Calculated properties

With PET-OMat-S (machine-learned potential), we obtain for ordered Sc3BiSe5.5S0.5 (Pm) a transverse acoustic velocity vT in polycrystalline form of 2.073 km s⁻¹ and an elastic Debye temperature θD of 238.2 K.
Calculations on Al2MgS3Se (Cm) with PBEsol yield a transverse acoustic velocity vT in polycrystalline form of 2.705 km s⁻¹ and an elastic Debye temperature θD of 319.8 K.
With PET-OMat-S (machine-learned potential), we obtain for ordered Mg0.125Hg0.125Zn0.75S0.5Se0.5 (Fmm2) a transverse acoustic velocity vT in polycrystalline form of 2.312 km s⁻¹ and an elastic Debye temperature θD of 270.6 K.
With SevenNet-l3i5 (machine-learned potential), we obtain for InAlGaBP4 (Pm) a transverse acoustic velocity vT in polycrystalline form of 2.966 km s⁻¹ and an elastic Debye temperature θD of 366.1 K.
With EAM (force field), we obtain for Cu2Fe4Ni3Pt3 (I4/mmm) a transverse acoustic velocity vT in polycrystalline form of 1.939 km s⁻¹ and an elastic Debye temperature θD of 286.1 K.
With PET-OMat-S (machine-learned potential), we obtain for LuO8ScV2 (I-4) a transverse acoustic velocity vT in polycrystalline form of 2.953 km s⁻¹ and an elastic Debye temperature θD of 442.1 K.
Calculations on Ti5Ni4Pd2Al (Imm2) with EAM (force field) yield a transverse acoustic velocity vT in polycrystalline form of 2.208 km s⁻¹ and an elastic Debye temperature θD of 300.8 K.
With PET-OMAD-S (machine-learned potential), we obtain for Hf3ScZn2Al6 (R3m) a transverse acoustic velocity vT in polycrystalline form of 3.331 km s⁻¹ and an elastic Debye temperature θD of 428.0 K.
Calculations on ordered Al2Sn0.5Si0.5Te (I-4) with SevenNet-0 (machine-learned potential) yield a transverse acoustic velocity vT in polycrystalline form of 2.046 km s⁻¹ and an elastic Debye temperature θD of 222.4 K.
Calculations on Al4Cu2NiPt (P4/mmm) with PBEsol yield a transverse acoustic velocity vT in polycrystalline form of 2.691 km s⁻¹ and an elastic Debye temperature θD of 383.6 K.
With PBEsol, we obtain for CoNi4Pt4 (I4/mmm) a transverse acoustic velocity vT in polycrystalline form of 2.476 km s⁻¹ and an elastic Debye temperature θD of 354.0 K.
Calculations on BeHg9Mg2S6Te6 (Cm) with PET-OMat-S (machine-learned potential) yield a transverse acoustic velocity vT in polycrystalline form of 1.470 km s⁻¹ and an elastic Debye temperature θD of 158.2 K.
Calculations on Co2Ni3Pd3 (P2/m) with EAM (force field) yield a transverse acoustic velocity vT in polycrystalline form of 2.304 km s⁻¹ and an elastic Debye temperature θD of 330.8 K.
With MACE-MPA-0 (machine-learned potential), we obtain for TaNb3Ni2Si4 (Cm) a transverse acoustic velocity vT in polycrystalline form of 3.982 km s⁻¹ and an elastic Debye temperature θD of 544.8 K.
With MACE-MPA-0 (machine-learned potential), we obtain for Bi8O8S3Te (C2/m) a transverse acoustic velocity vT in polycrystalline form of 1.691 km s⁻¹ and an elastic Debye temperature θD of 212.7 K.
With PET-MAD-S 1.6 (machine-learned potential), we obtain for ordered ScTe0.125Se0.875 (C2/m) a transverse acoustic velocity vT in polycrystalline form of 3.058 km s⁻¹ and an elastic Debye temperature θD of 366.9 K.
Calculations on KScTi2O6 (C2/c) with PBEsol yield a transverse acoustic velocity vT in polycrystalline form of 2.943 km s⁻¹ and an elastic Debye temperature θD of 392.3 K.
Calculations on O4SrTe (P2/c) with BEEF-vdW yield a transverse acoustic velocity vT in polycrystalline form of 2.382 km s⁻¹ and an elastic Debye temperature θD of 320.5 K.
With MACE-MPA-0 (machine-learned potential), we obtain for C8CrMo4NbW2 (Cm) a transverse acoustic velocity vT in polycrystalline form of 4.019 km s⁻¹ and an elastic Debye temperature θD of 615.8 K.
Calculations on Al5AsSe2Te2 (Immm) with PBEsol yield a transverse acoustic velocity vT in polycrystalline form of 2.348 km s⁻¹ and an elastic Debye temperature θD of 282.9 K.
With MACE-MPA-0 (machine-learned potential), we obtain for Pd2CoNi3Sn8 (P1) a transverse acoustic velocity vT in polycrystalline form of 2.194 km s⁻¹ and an elastic Debye temperature θD of 272.9 K.
With PBEsol, we obtain for GaI5Na4 (C2/m) a transverse acoustic velocity vT in polycrystalline form of 1.497 km s⁻¹ and an elastic Debye temperature θD of 154.8 K.
With PET-OMat-S (machine-learned potential), we obtain for CrPt4Ru (Amm2) a transverse acoustic velocity vT in polycrystalline form of 2.031 km s⁻¹ and an elastic Debye temperature θD of 276.8 K.
With PET-OMat-S (machine-learned potential), we obtain for Ag4CuAuV2Te8 (I-4m2) a transverse acoustic velocity vT in polycrystalline form of 1.116 km s⁻¹ and an elastic Debye temperature θD of 117.2 K.
With PBEsol, we obtain for Al3Ba2Pt2 (C2/m) a transverse acoustic velocity vT in polycrystalline form of 2.039 km s⁻¹ and an elastic Debye temperature θD of 237.4 K.
Calculations on Hf2NbIr9 (P-3m1) with r2SCAN yield a transverse acoustic velocity vT in polycrystalline form of 3.079 km s⁻¹ and an elastic Debye temperature θD of 411.3 K.
With PBEsol, we obtain for Cs2InBr2Cl3 (Fmm2) a transverse acoustic velocity vT in polycrystalline form of 0.980 km s⁻¹ and an elastic Debye temperature θD of 98.04 K.
With MACE-MPA-0 (machine-learned potential), we obtain for ordered Ta1.5Nb0.5SnO6 (P1) a transverse acoustic velocity vT in polycrystalline form of 2.575 km s⁻¹ and an elastic Debye temperature θD of 359.0 K.
Calculations on AsGeSbZn (I212121) with MACE-MPA-0 (machine-learned potential) yield a transverse acoustic velocity vT in polycrystalline form of 1.933 km s⁻¹ and an elastic Debye temperature θD of 216.9 K.
With PBEsol, we obtain for MgCu2SiS2TeSe (Cm) a transverse acoustic velocity vT in polycrystalline form of 2.357 km s⁻¹ and an elastic Debye temperature θD of 285.7 K.
With PBEsol, we obtain for ordered NaSe0.75S0.25 (P3m1) a transverse acoustic velocity vT in polycrystalline form of 2.035 km s⁻¹ and an elastic Debye temperature θD of 234.6 K.
Calculations on ordered Cr3Sn0.75Si0.25 (Fm-3) with MACE-MPA-0 (machine-learned potential) yield a transverse acoustic velocity vT in polycrystalline form of 2.865 km s⁻¹ and an elastic Debye temperature θD of 405.3 K.